Computed values

tetragonal BaGe$_3$Ir (space group I4mm) by DFT-r2SCAN → calculated density 8.52 g/cc, energy relative to the most stable decomposition products -21 meV per atom, cohesive energy E$_c$ 4.71 eV/atom, density of states at the Fermi level 0.34 per eV per atom
Ta4Mo8Ga3AlB16 (space group Pmmm) by DFT-r2SCAN → E$_{form}$ -0.52 eV/atom